First-principles data

an O vacancy with added S near the interface of amorphous SiO2 on amorphous InGaZnO4, 5.6 Å into the amorphous SiO2 from interface 1; HSE06 (remark: one site in one model; shallow levels aren't counted; includes a wider rearrangement of the stack); stable charge with the Fermi level at the VBM of amorphous InGaZnO4 2 e; stable charge with the Fermi level at the CBM of amorphous InGaZnO4 0.00 e
Si_Hf with added H near the a-HfO₂/a-InGaZnO₄ interface, 2.6 Å into the amorphous HfO2 from interface 1; HSE06 (remark: one site in one model; shallow levels aren't counted; includes a wider rearrangement of the stack; its depth differs with its charge); stable charge with the Fermi level at the VBM of amorphous InGaZnO4 3 e; stable charge with the Fermi level at the CBM of amorphous InGaZnO4 1 e
Si_Ga point defect close to the interface of amorphous Al₂O₃ on amorphous InGaZnO₄, 0.3 Å into the amorphous InGaZnO4 from interface 2, at a site bonded to 5 O; HSE06 (remark: one site in one model; shallow levels aren't counted); stable charge with the Fermi level at the VBM of amorphous InGaZnO4 3 e; stable charge with the Fermi level at the CBM of amorphous InGaZnO4 1 e